DFT results

| crystal | system | theory | remark | O–H bond length [Å] | O–Hf bond length [Å] | H···A hydrogen-bond length (accepted from O) [Å] | H···O distance of the donated hydrogen bond [Å] | vertical offset Δz from the highest non-H atom of the pre-adsorption surface [Å] |
|---|---|---|---|---|---|---|---|---|
| α-cristobalite SiO2(101) surface with 4.9 single silanol groups per nm² | O atom (in C10H11HfO; bonded to H and Hf; accepting an H bond from O, donating an H bond to O) of the adsorbed product of the step O-Hf(C5H5)2Cl* + H2O → O-Hf(C5H5)2(OH)* + HCl (earlier: HfCp2Cl2 binds at O-H and loses Cl as HCl), adsorbed at a surface density of 0.61 × 10¹⁴ per cm² | r²SCAN+rVV10 | the product may have lower forms | 0.97 | 2.00 | 1.74 | 2.17 | 1.5 |